Computed values

Task: estimate the DFT (r2SCAN) result for an O atom (bonded to 1 In, 1 Ga and 1 Zn; to 1 In, 2 Ga and 1 Zn without the defect; 2.59 Å from the defect) at interstitial H (charge -1; as a hydroxyl; nearest metals Ga at 2.4 Å, Ga at 2.4 Å, Zn at 2.5 Å, In at 3.1 Å and In at 3.2 Å) in amorphous phase of InGaZnO4 (3 K/ps quench) (remark: not checked against measurements; a learned potential made the glass; metals trap two of the electrons, and in HSE06 such forms are almost never as stable as charge +1; includes a lasting rearrangement of the glass; without the cell's charged background, about 0.2 eV higher per unit of positive charge; with the core hole its sign may differ).
Answer: initial-state O 1s binding-energy shift (relative to its element's mean in the defect-free film) -0.18 eV and initial-state O 1s binding-energy shift (relative to the same atom without the defect) -0.65 eV

Task: estimate the DFT (r2SCAN) result for an O atom (bonded to 1 In, 1 Ga and 1 Zn; 3.71 Å from the defect) at interstitial H (charge -1; as a hydroxyl; nearest metals Ga at 2.4 Å, Ga at 2.5 Å, In at 2.6 Å, Zn at 3.0 Å and In at 3.1 Å) in amorphous multicomponent oxide with In, Ga and Zn cations in a mole ratio of 5:1:3 (remark: not checked against measurements; a learned potential made the glass; it may ionize in a larger cell; metals trap two of the electrons, and in HSE06 such forms are almost never as stable as charge +1; includes a lasting rearrangement of the glass; without the cell's charged background, about 0.2 eV higher per unit of positive charge; with the core hole its sign may differ).
Answer: initial-state O 1s binding-energy shift (relative to its element's mean in the defect-free film) -0.27 eV and initial-state O 1s binding-energy shift (relative to the same atom without the defect) -0.12 eV

Task: estimate the DFT (r2SCAN) result for an O atom (bonded to 4 In; 3.35 Å from the defect) at an O vacancy (charge 0; the missing O was bonded to 1 In, 1 Ga and 1 Zn; nearest metals Zn at 1.5 Å, Ga at 1.7 Å, In at 2.1 Å, Ga at 2.9 Å and Zn at 3.5 Å) in amorphous In-Ga-Zn oxide (In:Ga:Zn = 2:1:1) (remark: not checked against measurements; a learned potential made the glass; with the core hole its sign may differ).
Answer: initial-state O 1s binding-energy shift (relative to its element's mean in the defect-free film) 0.03 eV and initial-state O 1s binding-energy shift (relative to the same atom without the defect) 0.01 eV

Task: estimate the DFT (r2SCAN) result for an O atom (bonded to 4 In; 3.05 Å from the defect) at interstitial H (charge -1; as H on metal; nearest metals In at 1.8 Å, In at 2.1 Å, Zn at 2.6 Å, Ga at 3.1 Å and In at 3.2 Å) in amorphous multicomponent oxide with In, Ga and Zn cations in a mole ratio of 3:1:2 (remark: not checked against measurements; a learned potential made the glass; usually not the lowest form at this charge; without the cell's charged background, about 0.2 eV higher per unit of positive charge; with the core hole its sign may differ).
Answer: initial-state O 1s binding-energy shift (relative to its element's mean in the defect-free film) 0.29 eV and initial-state O 1s binding-energy shift (relative to the same atom without the defect) -0.11 eV

Q: What does DFT (r2SCAN) give for an O atom (bonded to 1 In, 1 Ga and 2 Zn; 3.35 Å from the defect) at an O vacancy (charge 0; the missing O was bonded to 3 In and 1 Zn; nearest metals In at 1.7 Å, In at 2.1 Å, Zn at 2.3 Å, In at 2.4 Å and Zn at 3.3 Å) in amorphous multicomponent oxide with In, Ga and Zn cations in a mole ratio of 4:1:1 (remark: not checked against measurements; a learned potential made the glass; it may ionize in a larger cell; with the core hole its sign may differ)?
A: The initial-state O 1s binding-energy shift (relative to its element's mean in the defect-free film) is 0.01 eV and the initial-state O 1s binding-energy shift (relative to the same atom without the defect) is 0.12 eV.

Task: estimate the DFT (r2SCAN) result for an O atom (neighbours Ga at 1.88 Å (which has 4 O), Zn at 1.98 Å (4 O), Zn at 2.01 Å (5 O); 2.98 Å from the defect) at an O vacancy holding one H (charge +1; as H on metal; the missing O was bonded to 2 Ga and 1 Zn; nearest metals Ga at 1.7 Å, Zn at 1.8 Å, Ga at 3.0 Å, Zn at 3.5 Å and Zn at 3.5 Å) in amorphous Ga-Zn mixed oxide with a molar Ga-to-Zn ratio of 1:5 (remark: not checked against measurements; a learned potential made the glass; includes a lasting rearrangement of the glass; without the cell's charged background, about 0.2 eV higher per unit of positive charge; with the core hole its sign may differ).
Answer: initial-state O 1s binding-energy shift (relative to its element's mean in the defect-free film) -0.37 eV and initial-state O 1s binding-energy shift (relative to the same atom without the defect) -0.60 eV

Task: estimate the DFT (r2SCAN) result for an O atom (bonded to 3 Ga and 1 Zn; to 2 Ga and 1 Zn without the defect; 3.24 Å from the defect) at an O vacancy (charge 0; the missing O was bonded to 2 Ga and 1 Zn; nearest metals Ga at 1.6 Å, Ga at 1.6 Å, Zn at 2.4 Å, Zn at 3.2 Å and Zn at 3.6 Å) in amorphous In-Ga-Zn oxide (In:Ga:Zn = 1:1:2) (remark: not checked against measurements; a learned potential made the glass; with the core hole its sign may differ).
Answer: initial-state O 1s binding-energy shift (relative to its element's mean in the defect-free film) 0.42 eV and initial-state O 1s binding-energy shift (relative to the same atom without the defect) -0.07 eV

Task: estimate the DFT (r2SCAN) result for an O atom (bonded to 3 In; 3.13 Å from the defect) at interstitial H (charge -1; as a hydroxyl; nearest metals In at 2.3 Å, In at 2.6 Å, In at 2.7 Å, In at 2.8 Å and In at 3.0 Å) in amorphous In2O3 (remark: not checked against measurements; a learned potential made the glass; it may ionize in a larger cell; metals trap two of the electrons, and in HSE06 such forms are almost never as stable as charge +1; includes a lasting rearrangement of the glass; without the cell's charged background, about 0.2 eV higher per unit of positive charge; with the core hole its sign may differ).
Answer: initial-state O 1s binding-energy shift (relative to its element's mean in the defect-free film) -0.30 eV and initial-state O 1s binding-energy shift (relative to the same atom without the defect) -0.16 eV